DFT results

compound, method, remark, result
H2O* + I* -> HI* + OH* on Mo (321), harmonic transition-state theory on RPBE//rev-vdW-DF2, -, "lg(kf/s⁻¹) at 200 °C, site-normalised, unit coverages 1.5; lg(kf/s⁻¹) at 300 °C, site-normalised, unit coverages 3.3; lg(kf/s⁻¹) at 400 °C, site-normalised, unit coverages 4.6; log10 kb (s⁻¹ per site, unit coverages) at 300 °C 9.6"
the reaction BH* → B* + H* on Ru(0001), harmonic transition-state theory on r²SCAN+rVV10//rev-vdW-DF2, the same calculation in rev-vdW-DF2 missed its lab check on barriers, "log10(kf/s⁻¹) at 200 °C 11.2; log10(kf/s⁻¹) at 300 °C 11.5; log10(kf/s⁻¹) at 400 °C 11.7; log10 kb (s⁻¹ per site, unit coverages) at 300 °C 9.9"